DFT results

* Ta2TiC3(001) surface [Immm, #71], film thickness 18.7 Å: LDA (remark: doubtful: it includes the strain energy of another functional's geometry) surface energy σ 4.20 J m-2
* CaZn2Sb2(11-20) surface [P-3m1, #164], film thickness 4.5 Å: MACE-MPA-0 (machine-learned potential) surface energy σ 0.43 J m-2
* In2Al3As5(100) surface [Imm2, #44], film thickness 8.3 Å: MS2 (remark: doubtful: it includes the strain energy of another functional's geometry) surface energy σ 0.72 J m-2
* wurtzite indium arsenide(11-20) surface [P6_3mc, #186], film thickness 6.5 Å: SevenNet-l3i5 (machine-learned potential) surface energy σ 0.43 J m-2; vs experiment: InAs (F-43m): surface energy 0.43 J/m² (single crystal, (110) face, indentation)
* TiRh(11-20) surface [P-6m2, #187], film thickness 8.6 Å: PBEsol surface energy σ 1.96 J m-2
* Ge7C(010) surface [Cm, #8], film thickness 7.6 Å: PBE+D3 (remark: doubtful: it includes the strain energy of another functional's geometry) surface energy σ 0.92 J m-2
* CrB-type ZrPt(001) surface, film thickness 8.5 Å: CHGNet 0.3.0 (machine-learned potential) surface energy σ 1.06 J m-2
* RuIr(100) surface [C2/m, #12], film thickness 17.5 Å: r2SCAN (remark: doubtful: it includes the strain energy of another functional's geometry) surface energy σ 2.59 J m-2
* Ga3PAs2 [I-4m2], (100) surface, 5.9 Å film: MACE-MPA-0 (machine-learned potential) surface energy σ 0.62 J m-2
* wurtzite indium nitride(10-10) surface, film thickness 6.2 Å: RPBE (remark: doubtful: it includes the strain energy of another functional's geometry) surface energy σ 1.03 J m-2
* AlBP2(100) surface [C2/m, #12], film thickness 5.9 Å: PET-OMAD-S (machine-learned potential) surface energy σ 0.71 J m-2
* TaSiC2(11-20) surface [R3m, #160], film thickness 9.6 Å: PBEsol surface energy σ 2.05 J m-2
* In (indium) [P6_3/mmc, #194], (0001) surface plane, film thickness 8.1 Å: rSCAN (remark: doubtful: it includes the strain energy of another functional's geometry) surface energy σ 0.29 J m-2; vs experiment: In (I4/mmm): mean surface energy 0.674 J/m² (high temperature, near melting point)
* MnVO4(001) surface [P2_1/c, #14], film thickness 7.3 Å: PBE surface energy σ 0.90 J m-2
* SnSe2 (tin diselenide) [P6_222, #180], (10-11) surface plane, film thickness 10.1 Å: r2SCAN+D3(BJ) (remark: doubtful: it includes the strain energy of another functional's geometry) surface energy σ 0.04 J m-2
* HfSiC2(11-20) surface [P3m1, #156], film thickness 6.7 Å: PBEsol (remark: doubtful: it includes the strain energy of another functional's geometry) surface energy σ 1.70 J m-2
* AuCuSn2(11-20) surface [P-3m1, #164], film thickness 6.5 Å: PET-OMAD-S (machine-learned potential) surface energy σ 0.85 J m-2
* Fe3Ge2(11-20) surface [P-6m2, #187], film thickness 7.9 Å: PBEsol surface energy σ 1.82 J m-2
* TiS (titanium monosulfide) [P6_3/mmc, #194], (10-10) surface plane, film thickness 8.5 Å: PBEsol (remark: doubtful: it includes the strain energy of another functional's geometry) surface energy σ 1.39 J m-2
* Y2ScAlN4 [R3m], (11-20) surface, 6.6 Å film: PET-OMAD-S (machine-learned potential) surface energy σ 1.95 J m-2
* La4N2S3(100) surface [Pnnm, #58], film thickness 10.2 Å: PBE (remark: doubtful: the cells may differ in a second way, such as a distortion that only some of them made, so their differences needn't come from the stated change) surface energy σ 0.86 J m-2
* L12 Fe3Ge(111) surface, film thickness 10.5 Å: PBEsol (remark: doubtful: it includes the strain energy of another functional's geometry) surface energy σ 1.87 J m-2
* RhSi (rhodium silicide) [P2_1/c, #14], (010) surface plane, film thickness 4.6 Å: LDA (remark: doubtful: it includes the strain energy of another functional's geometry) surface energy σ 2.00 J m-2
* MgTiNi2Bi2(11-20) surface [R3m, #160], film thickness 4.3 Å: PW91 (remark: doubtful: it includes the strain energy of another functional's geometry) surface energy σ 0.90 J m-2
* Nb2C [P-3m1], (10-10) surface, 10.8 Å film: PBE surface energy σ 3.05 J m-2
* Mn2CoNiP2(010) surface [P2_1/m, #11], film thickness 3.4 Å: PBEsol surface energy σ 2.26 J m-2
* fcc rhodium metal(111) surface, film thickness 6.5 Å: PW91 surface energy σ 1.96 J m-2
* Bi2O2Te [I4/mmm], (101) surface, 7.6 Å film: PBE (remark: doubtful: it includes the strain energy of another functional's geometry) surface energy σ 0.37 J m-2
* WNi(101) surface [P4/mmm, #123], film thickness 10.8 Å: LDA (remark: doubtful: it includes the strain energy of another functional's geometry) surface energy σ 2.79 J m-2
* rhombohedral germanium telluride(11-20) surface, film thickness 6.3 Å: PBEsol (remark: doubtful: it includes the strain energy of another functional's geometry) surface energy σ 0.44 J m-2
* Mg3H2Cl4(100) surface [I4/mmm, #139], film thickness 7.3 Å: PBEsol surface energy σ 0.14 J m-2
* CoNiSi4 [C2/m], (001) surface, 12.8 Å film: SevenNet-0 (machine-learned potential) surface energy σ 1.20 J m-2